Compound & Symmetry & System & Theory & Result \\
\hline
rhombohedral CaY2Al9 & R-3m & Lu atom occupying an Y lattice site, sublattice concentration 1/8 & DFT-r2SCAN & unit-cell edge length a 5.597 angstrom; unit-cell parameter c 26.18 angstrom; average distance from the impurity site to the 16 nearest atoms 3.282 angstrom; change in average atomic volume -0.377 % \\
monoclinic CsPdTe & C2/m & - & DFT-r2SCAN & unit-cell edge length a 14.35 angstrom; unit-cell parameter b 4.677 angstrom; unit-cell parameter c 6.880 angstrom \\